According to rev-vdW-DF2, tetragonal HfTi4N4(001) (I4/m) (6.3 Å slab) (remark: doubtful: it includes the strain energy of another functional's geometry) has an E_surf of 1.77 J m⁻².